With PBEsol + spin-orbit coupling, we obtain for Y3PdPt2In3 (P-62m) an energy below which phonons contribute half of the electrical resistivity at 77 K of 11 meV.
Calculations on orthorhombic Rb2Pd3S4 (Fmmm, #69) with r²SCAN yield an optical dielectric constant of 5.94, an ionic dielectric constant of 3.69, an index of refraction of 2.44, a double refraction of 0.519, a normal-incidence reflectance below the band gap of 0.175 and a high-frequency polarizability α∞ of 33.4 Å³ per formula unit.
Calculations on tetragonal Sr2ZnMoO6 with r²SCAN yield a Frohlich constant for electrons of 3.70, an e⁻ polaron binding energy of 263 meV, an electron polaron mass of 5.0 m_e and an effective LO phonon energy ħω_LO of 68 meV.
Calculations on monoclinic K4SiO4 (potassium orthosilicate) (P2_1/c, #14) with r²SCAN yield a band center of the strongest IR absorption of 851 1/cm, a maximum IR mode intensity of 660 km/mol, a sum of IR intensities of 3608 km/mol and a frequency of the highest polar LO mode of 919 1/cm.
With HSE06 + spin-orbit coupling, we obtain for negative charge carriers (e⁻) in dolomite (calcium magnesium carbonate) a S (600 K, doping 1e+18 cm⁻³) of -679 uV/K, a S (600 K, doping 1e+19 cm⁻³) of -481 uV/K, a S (600 K, doping 1e+20 cm⁻³) of -286 uV/K and a S (600 K, doping 1e+21 cm⁻³) of -120 uV/K.
With r²SCAN, we obtain for PtGaO4 (I41md) (at 600 K) a phonon frequency at 50% of cumulative κ_lat (grain size 100 nm) of 105 1/cm and a phonon frequency at 90% of cumulative κ_lat (grain size 100 nm) of 205 1/cm.
Calculations on hole carriers in monoclinic B4C (boron carbide) (Cm, #8) with HSE06 + spin-orbit coupling yield a highest power factor normalised by the relaxation time at 300 K of 13 ×10¹⁰ W/(m K² s), a highest power factor normalised by the relaxation time at 600 K of 35 ×10¹⁰ W/(m K² s) and a highest power factor normalised by the relaxation time at 900 K of 60 ×10¹⁰ W/(m K² s).
Calculations on monoclinic Y2MgTe4 (C2/m, #12) with r²SCAN+rVV10 yield a 1D u_rms(Y) at 0 K of 0.042 angstrom, a 1D u_rms(Mg) at 0 K of 0.066 angstrom and a 1D u_rms(Te) at 0 K of 0.040 angstrom.